Calculated properties

Compound, System, Functional, Remark, C_Q (e²qQ/h) of ¹¹⁵In [MHz]
amorphous InGaZnO4 of low density (5.24 g/cm³), "In atom (bonded to 5 O at 2.02 to 2.24 Å), defect-free, quenched sample 3", r2SCAN with semicore states, "such values missed their lab check, which had only other elements; a learned potential made the glass", -201